Calculated properties

r²SCAN+rVV10 gives the band of the skeletal bend at N bonded to two C and Si (mixed with the skeletal bend at Si bonded to two C, N and O; rock of CH3 bonded to C; one mode per cell) at the reacting site after the step O-H* + SiMe3(NEt2) → O-SiMe2(NEt2)* + CH4 on (101) surface of α-cristobalite SiO2 with 4.9 Q³ silanols/nm² (computational cell 1.6 nm² in area) (remark: such values missed their lab check in r2SCAN+rVV10; the product may have lower forms) an ω_harm of 512 cm⁻¹ and a harmonic frequency with H replaced by D of 451 cm⁻¹.